When neutral Ge on the Co site (Ge_Co) (6-fold site) in Ti4Co7Ge3Si3 (R3m) (cell size N_atoms = 34) is calculated with MS0, the density of states within about 0.4 eV of the Fermi level is 0.704 states/eV per atom.
We ran r2SCAN on a Cd substitutional on Mg (Cd_Mg) (next to 4 Pt and 4 Rh) in Mg3RhPt2 (P-3m1) (1 out of 24) and found that its density of states within about 0.4 eV of the Fermi level is 0.231 states/eV per atom.
We ran PBEsol on Si2C (P2/m) and found that its density of states within about 0.4 eV of the Fermi level is 0.129 states/eV per atom.
When an Au substitutional on Mo (Au_Mo) in A15 Mo3Si (1 out of 24) is calculated with HSE06, the density of states within about 0.4 eV of the Fermi level is 0.418 states/eV per atom.
We ran BEEF-vdW on Li substituting for Mn in MnAl (Pm-3m) (1 in 16) and found that its density of states within about 0.4 eV of the Fermi level is 0.910 states/eV per atom, its spin polarisation near the Fermi level is -68.53 %, its net spin moment of the cell is 28.56 μB and its largest spin moment on one atom is 2.383 μB.
We ran HSE06 on a C substitutional on O (C_O) (next to 1 Rh) in Ba3CaRh2O9 (P-3m1) (1 out of 18) (remark: doubtful: the cells may be in different spin or electronic states, so their differences needn't come from the stated change) and found that its density of states within about 0.4 eV of the Fermi level is 0.026 states/eV per atom and its spin polarisation near the Fermi level is -78.74 %.
When a Ge substitutional on C (Ge_C) in rock-salt TiC (1 out of 27) is calculated with r²SCAN+SOC, the density of states within about 0.4 eV of the Fermi level is 0.152 states/eV per atom.
We ran WC on Ni4Si (I4/m) and found that its density of states within about 0.4 eV of the Fermi level is 1.169 states/eV per atom.